Calculated properties

Formula, Symmetry, Case, Method, Result
Y₅Sb₄Se, Immm, -, DFT-r2SCAN, mass density 5.84 g/cc; decomposition energy ΔEd (compound minus competing phases) 4 meV/atom; cohesive energy 4.87 eV atom⁻¹; total DOS at the Fermi energy 0.22 per eV per atom
4H-SnS₂, P6₃mc, -, vdW-DF-cx, atomic volume 22.8 A^3/atom
YNi₂Si(211) slab, Pnma, spin-restricted, DFT-r2SCAN, work function φ 3.80 eV
Bi₃Te₄, R-3m, -, DFT (LDA), atomic volume 32.5 A^3/atom
Zr₂VAl₃, R-3m, -, r2SCAN-L, atomic volume 18.1 A^3/atom
Hf4TlC3, P63/mmc, -, DFT-r2SCAN, atomic volume 15.1 A^3/atom
Pb₈PdSn₇Te₁₆, Cm, -, DFT-r2SCAN, magnetic moment 0.00 Bohr magnetons per atom
BaTi5O11, P21/c, -, r2SCAN+rVV10, self-trapped electron level depth 1.03 eV; self-trapping energy EST for electrons 0.33 eV; Ti-centered electron polaron level depth 1.03 eV